Calculated properties

F doping on the O site in an amorphous HfO2 capacitor stack with Ru(0001) electrodes on both sides, 4.0 Å from the electrode's outer plane at interface 1, in the amorphous HfO2, at a site bonded to 3 Hf, 10.5×10¹³ per cm² by r2SCAN meta-GGA (remark: one site in one model; the defect moves or rebonds away from this site; only its sign was checked against measurements) => change in n-type Schottky barrier height, ΔSBH_n (positive with rising EWF) -0.06 eV
interstitial carbon in an amorphous HfO2 stack between TiN(001) electrodes, in the electrode's outer plane at interface 1, 8.6×10¹³ per cm² by DFT (PBEsol) (remark: one site in one model; only its sign was checked against measurements) => change in n-type Schottky barrier height, ΔSBH_n (positive with rising EWF) 0.15 eV
interstitial C in a stack of amorphous Al2O3 between Ru(0001) electrodes, 1.1 Å from the electrode's outer plane at interface 1, 10.5×10¹³ per cm² by HSE06 hybrid DFT (remark: one site in one model; run without spin; only its sign was checked against measurements) => change in n-type Schottky barrier height, ΔSBH_n (positive with rising EWF) 0.06 eV
C replacing N in a stack of amorphous HfO2 and amorphous SiO2 between TiN(001) electrodes, O excess 1.7 nm⁻², in the electrode's outer plane at interface 1 (with the amorphous HfO2), at a site bonded to 5 Ti, 8.6×10¹³ per cm² by LAK (remark: one site in one model; only its sign was checked against measurements) => change in n-type Schottky barrier height, ΔSBH_n (positive with rising EWF) -0.01 eV